| formula | case | theory | remark | formation energy w.r.t. Mo(s) + HI(g) + H$_2$(g) [eV] | E$_{ads}$ − E$_{ads}$(clean surface), positive if weaker [eV] |
|---|---|---|---|---|---|
| MoI adsorbed on Mo(110) with an Si precoverage of 14.3 nm⁻² | 1.12 nm² cell | optB88-vdW//rev-vdW-DF2 | the same calculation in rev-vdW-DF2 missed its lab check on clean surfaces; the surface itself rearranges; an adsorbed state may be short-lived | -1.42 | 0.08 |